Compound, System, Method, Remark, Result
"amorphous Si2N2O surface model with NH2, OH and NH groups at respective areal densities of 1.7, 3.4 and 3.4 nm⁻²", "reaction N-H* + Si3H8 → N-SiH2(SiH3)* + SiH4, 10 Pa gas pressure, 1.18 nm² cell", transition-state theory on r2SCAN+rVV10, this method missed its lab check on sticking probabilities; its edge-sharing tetrahedra may be unusually reactive; one patch of a glass that a learned potential made; the slab has a lower form; with estimated vibrations, "log10 of the net rate per site in s⁻¹ at 150 °C, for this reaction in the absence of competing ones -15.4; log10 of the net rate per site in s⁻¹ at 250 °C, for this reaction in the absence of competing ones -12.7; log10 of the net rate per site in s⁻¹ at 350 °C, for this reaction in the absence of competing ones -10.8; log10 of the net rate per site in s⁻¹ at 450 °C, for this reaction in the absence of competing ones -9.5"
non-crystalline Al2O3 with 7.2 surface OH groups per square nanometer, "reaction [C6H6N]* + AlMe2(OiPr) → Me* + [C6H6N]AlMe(OiPr) (AlMe2(OiPr) = isopropoxodimethylaluminium) at a full inhibitor layer of aniline (bound by aniline + OH* → C6H6N* + H2O; 4.5 per nm²), 10 Pa gas pressure, 1.11 nm² cell", transition-state theory on ωB97M-V//r2SCAN+rVV10, not checked against measurements; a higher saddle may lie on the way; an unconfirmed saddle; one patch of a glass that a learned potential made; the slab has a lower form; with estimated vibrations, log10[k(250 °C)/s⁻¹] for the adsorbed precursor state reacting -16.6
hydrogenated amorphous silicon carbide (SiC:H) with 42% H (modelled as Si40C44H60), "reaction Si-CH3 + HF → Si-F + CH4 of one molecule with one Si-CH3 bond, at one 1.88 Å bond picked as typical, with the attacked Si bonded to 1 H and 3 C, and the leaving C to 3 H and 1 Si at angles of 109°, 111° and 115° to the bond", transition-state theory on r2SCAN+rVV10, not checked against measurements; the glass is a bond-switching model; no tunnelling or back reaction, "lg A at 25 °C (prefactor A in s⁻¹, incl. ZPVE contribution) 14.1; log10(k/s⁻¹) at 400 °C, with the molecule already next to the bond 3.6; log10 per-bond rate (s⁻¹, equilibrated with 1 bar of gas, 400 °C) -5.0; lg A at 400 °C (prefactor A in s⁻¹, incl. ZPVE contribution) 13.6; log10(k/s⁻¹) at 900 °C, with the molecule already next to the bond 7.7; log10 per-bond rate (s⁻¹, equilibrated with 1 bar of gas, 900 °C) -0.2"
non-crystalline SiO2 carrying 4.1 OH per nm² of surface, "surface O atom (bonded to Si, and to Ta of the adsorbate; level with the adsorbate-free surface's top heavy atom; one of 2 alike) beside the adsorbed product of the step O-H* + O-TaCl4* → (O)2TaCl3* + HCl (earlier: TaCl5 binds at O-H and loses Cl as HCl), surface coverage 0.69 nm⁻²", HSE06 ΔSCF on r2SCAN+rVV10 geometries, "its lab check passed, but had no case like this; one small patch, and a learned potential made the glass; the surface is metastable, as it has a lower form; the product may have lower forms", "O 1s binding energy (referenced to the vacuum level of the adsorbate-free surface, calibrated to one measured line) 537.64 eV; O 1s BE shift from the substrate signal -0.53 eV"
gaseous SiHFCl, name: chlorofluorosilyl radical, ωB97M-V//ωB97X-D3(BJ), -, E(cation//cation) − E(cation//neutral) -1.22 eV; negative-ion energy change on relaxing from the neutral's geometry -0.80 eV
gas-phase protolysis Ni(acac)2 + HCl → Ni(acac)Cl + Hacac, "Hacac: acetylacetone (enol), acac: acetylacetonate", ωB97X-D3(BJ), -, newly formed Ni–Cl bond distance in product 1 2.12 Å; MBO(Ni–Cl) for the new bond in the first product 1.01; first product's Hirshfeld charge on nickel 0.41 e; d(H–O) of the new bond in the second product 1.01 Å; Mayer's bond order for the new hydrogen-oxygen bond in the second-listed product 0.86
third intermediate in the aqueous cleavage of the Al-O bond of Al(OH)2(H2O)-OSi(OH)3 (a cluster model of a silicate of Al) by oxalic acid, "3 further explicit waters, etchant at 1 mol/L, a path on which the metal first binds the new group; at this point: with the bond whole and a new group other than water on the metal", B3LYP-D4/C-PCM, -, Al–O(leaving group) distance 1.982 Å
gaseous Mo(CO)2(NH3), name: amminedicarbonylmolybdenum, ωB97X-D3(BJ), a ground state's spin is unsure, Hirshfeld charge of the molybdenum atom 0.39 e; Hirshfeld charge on each CO ligand -0.32 e; net Hirshfeld charge on coordinated NH₃ 0.25 e